Formula	Space group	System	Functional	E$_{form}$ (E$_F$ at midgap) [eV]
triclinic Li$_8$Nb$_2$O$_9$	P$\bar{1}$	$\mathrm{O_{i}}$, optimal growth conditions for forming the defect	r2SCAN with HSE06 band edges	1.34